1. corundum-type indium oxide (R-3c, rhombohedral): DFT-HSE06 theoretical band gap 2.74 eV [experimental value: optical gap 3.7 eV (corundum (α))]
2. EuFeO<sub>2</sub> (P4/mmm, tetragonal): DFT-r2SCAN maximum on-site magnetic moment 6.59 Bohr magnetons, magnetization 0.75 T, absolute value of the spin polarization at E<sub>F</sub> 79 %, E(lowest non-FM order) − E(FM) -113 meV per magnetic atom
3. Lu<sub>2</sub>ScTl<sub>3</sub> (P4/mmm, tetragonal): DFT-r2SCAN ρ 11.41 g/cm3, energy relative to the most stable decomposition products 16 meV/atom, cohesive energy per atom 3.48 eV per atom, density of states at the Fermi energy 0.58 per eV per atom
4. Ti<sub>2</sub>RuCu (Fm-3m, cubic): DFT-r2SCAN ρ 7.52 g/cm3, energy relative to the most stable decomposition products 89 meV/atom, cohesive energy per atom 5.29 eV per atom, density of states at the Fermi energy 0.70 per eV per atom